* Gd3CTeBr2 in #98: r2SCAN+rVV10 current spin polarization along the optimal direction 0.0 %, maximum altermagnetic spin splitting 0.00 eV, avg. altermagnetic splitting ΔE_avg 0.000 eV, altermagnetic (AM) stabilisation energy ΔE = min(E_non-AM) − min(EAM) -10.3 meV per magnetic atom
* Fe4Cu3LiO12 in #204: DFT (r2SCAN) mean atomic volume 9.2 Å3/atom